Simulation summary

| formula | symmetry | theory | avg. distance from Si to its 3 NNs [Å] |
|---|---|---|---|
| hafnium nickel silicide Hf3Ni2Si4 | C2/m | r²SCAN | 2.312 |